TiAlN2 (I41/amd), Fe migration by the vacancy mechanism, an ordered alloy, on N's site, paired with a vacancy of N | DFT (r2SCAN) | Bader charge of Fe (in the lowest state) -2.11 e | magnetic moment of Fe (in the lowest state) 0 μB | relaxation volume (in the lowest state) 9.5 Å³ | shortest Fe-Ti distance (in the lowest state) 2.06 Å | shortest Fe-Al distance (in the lowest state) 2.13 Å | shortest Fe-N distance (in the lowest state) 2.60 Å